Crystal & Space group & Case & Method & Calculated energy gap [eV] & measured \\
\hline
MgTi$_4$Ag$_2$Zn & R-3m, #166 & - & r²SCAN+D3(BJ) & 0.00 & - \\
PtAl$_5$ & P-3m1, #164 & constrained to the NiAl$_5$ lattice & DFT-HSE06 & 0.00 & - \\
alpha-Zn$_2$V$_2$O$_7$ & C2/c, #15 & at 3 GPa & M06-SX & 4.44 & - \\
C4H20Cl6Ir2O6 & P-1 & +1.6% biaxial strain in the (001) plane, other dimensions held & HSE06+D3(BJ) & 3.74 & - \\
LaNiSn$_2$ & Cmcm, #63 & - & TASK & 0.00 & - \\
Mg$_2$Pt$_9$Au & P4/mmm, #123 & - & DFT-HSE06 & 0.00 & - \\
AsH$_4$Br & P4/nmm, #129 & constrained to the PH$_4$Br lattice & DFT (LDA) & 3.82 & - \\
SbSeO & I4/mmm & on the lattice of SbSO & DFT-HSE06 & 0.00 & - \\
SrTiV$_2$O$_8$ & P-3m1, #164 & - & HSEsol & 3.67 & - \\
NiAs-type MgTe & P6$_3$/mmc, #194 & - & SCAN0 & 2.46 & MgTe (phase not stated): band gap 3.5 eV (approximate value) \\
Na$_4$SnPb$_3$Br$_{12}$ & I4/m, #87 & - & DFT-HSE06 & 2.30 & - \\
Mg$_3$WO$_6$ & R3, #146 & - & B1WC & 4.79 & - \\